DFT results

formula	system	theory	remark	thermodynamically stable charge state across the entire band gap of Ge [e]
O vacancy complexed with NH near the GeO2-Ge(001) interface	0.4 Å into the a-GeO2 from interface 1	HSE06	one site in one model; shallow levels aren't counted	0.00